{"compound": "tetragonal SrScPd₂Al", "space_group": "I4̄m2", "method": "DFT-HSE06", "D(E) averaged from about 0.4 eV below to about 0.4 eV above EF [states/eV per atom]": 0.550}
{"compound": "zinc aluminate spinel", "space_group": "Fd3̄m", "system": "Ag_{Zn}, 1 in 8", "method": "DFT-r2SCAN", "lattice parameter a [angstrom]": 8.117, "doped-site bond distance d_avg, averaged over the 4 nearest neighbours [angstrom]": 2.093, "volume change per atom [%]": 1.427}
{"compound": "tetragonal Ir₅InAl₄", "space_group": "P4/mmm", "method": "DFT-r2SCAN", "formation energy [eV/atom]": -0.87}
{"compound": "LaIr3Pt2", "space_group": "P6/mmm", "system": "Au substituting for Pt, 1 in 12", "method": "DFT-HSE06", "D(E) averaged from about 0.4 eV below to about 0.4 eV above EF [states/eV per atom]": 0.549}
{"compound": "tetragonal SrPd₄Si₄", "space_group": "I4/m", "method": "r²SCAN+rVV10", "remark": "doubtful: it includes the strain energy of another functional's geometry", "formation energy [eV/atom]": -0.65}
{"compound": "CaLa3Te4", "space_group": "Cmmm", "system": "neutral Ca vacancy, 32-atom cell", "method": "DFT-r2SCAN", "average displacement of first-nearest-neighbor atoms away from the defect site [angstrom]": 0.023, "maximum displacement of a host atom from its unrelaxed position [angstrom]": 0.056}
{"compound": "orthorhombic Al₄P₂AsSb", "space_group": "Amm2", "system": "V_{P}×, 48-atom cell", "method": "DFT-r2SCAN", "average displacement of first-nearest-neighbor atoms away from the defect site [angstrom]": -0.071, "maximum displacement of a host atom from its unrelaxed position [angstrom]": 0.711}
{"compound": "spinel magnesium orthogermanate", "measured": "Mg2GeO4 (spinel, Fd-3m): optical gap 5.1 eV (film, spectroscopic ellipsometry)", "method": "SCAN0", "theoretical bandgap energy [eV]": 6.60}
{"compound": "rhombohedral YO (yttrium monoxide)", "space_group": "R3̄m", "system": "V_{Y}× (14-fold site), 28-atom cell", "method": "DFT-r2SCAN", "average displacement of first-nearest-neighbor atoms away from the defect site [angstrom]": 0.214, "maximum displacement of a host atom from its unrelaxed position [angstrom]": 0.214}
{"compound": "cubic NaBaHfNbO₆", "space_group": "F4̄3m", "system": "W_{Nb}, 1 in 4", "method": "DFT-r2SCAN", "remark": "doubtful", "substitution energy E_sub [eV]": 2.85}
{"compound": "rhombohedral Li₂PdTeO₆", "space_group": "R3", "system": "V_{Pd}×, 40-atom cell", "method": "M06-SX", "theoretical largest energy gap near the Fermi level [eV]": 3.133, "theoretical energy gap between occupied and unoccupied states [eV]": 0.368}
{"compound": "trigonal ScPdP", "space_group": "P31m", "system": "Au_{Pd}, 1 in 9", "method": "DFT-PBEsol", "remark": "doubtful: the average over energy may be far from the value at the Fermi level itself, and can even change the other way", "D(E) averaged from about 0.4 eV below to about 0.4 eV above EF [states/eV per atom]": 0.223}